[WC] bct Sn (space group No. 139): basal-plane ρλ = 5.994 10⁻¹⁶ Ω m², ρ_0λ along c = 6.467 10⁻¹⁶ Ω m²
[r2SCAN] NiAs-type CuSn, +2.4% biaxial (0001) strain at constant perpendicular cell length: basal-plane ρλ = 8.665 10⁻¹⁶ Ω m², ρ_0λ along c = 10.40 10⁻¹⁶ Ω m², strain energy per atom = 13.60 meV/atom, average in-plane normal stress (+ tensile, − compressive) = 4.654 GPa
[PBEsol] titanium molybdenum carbide (TiMoC) (space group No. 156): basal-plane ρλ = 18.94 10⁻¹⁶ Ω m², ρ_0λ along c = 17.63 10⁻¹⁶ Ω m²
[r2SCAN] alpha′-InAg3, (001) plane strained biaxially by -1.5%: basal-plane ρλ = 9.001 10⁻¹⁶ Ω m², ρ_0λ along c = 9.571 10⁻¹⁶ Ω m²
[LDA] L10 AlTi: basal-plane ρλ = 7.918 10⁻¹⁶ Ω m², ρ_0λ along c = 10.27 10⁻¹⁶ Ω m²